DFT results

Calculations on oxygen adsorbed on Pd(111) strained by +5% with RPA (GPAW) yield a O adsorption energy at 1/4 ML of -1.47 eV and a O adsorption energy from 1/4 to 1/2 ML of -1.09 eV.